Simulation summary

| crystal | symmetry | theory | result |
|---|---|---|---|
| HgZr3N2 | P63/mmc | r²SCAN | crystallographic density D$_x$ 8.93 g/cm^3; atomization energy per atom 5.90 eV/atom; density of states at the Fermi level 0.232 per eV per atom |
| Be2In2O5 | P-1 | r²SCAN | atomic volume 11.5 Å^3/atom |
| cubic Cs$_2$I$_6$Si(331) | Fm$\bar{3}$m | r²SCAN | E$_{surf}$ 0.10 J/m^2 |
| orthorhombic BFN$_2$Sr$_2$ | Pnma | r²SCAN | calculated band gap E$_g$ 2.91 eV |